DFT results

Compound	System	Functional	Remark	Result
V_O in a-In-Ga-O (In:Ga = 1:2)	180-atom model no. 5, EF = E_CBM, chemical potential from ½O2	HISS	a learned potential made the glass; not checked against measurements; the highest saddle's energy is only estimated	lowest formation energy plus long-range migration barrier (charge +2) 4.79 eV
the reaction Ru(cod)(CO)3(g) + 10 H2(g) → Ru(s) + 3 CO(g) + 8 CH4(g)	cod: 1,5-cyclooctadiene	RPBE//rev-vdW-DF2	this method missed its lab check, putting depositions too far uphill	electronic reaction energy -7.29 eV; reaction free energy with each gas at 1 bar (200 °C) -7.07 eV; reaction free energy with each gas at 1 bar (300 °C) -7.27 eV; reaction free energy with each gas at 1 bar (400 °C) -7.43 eV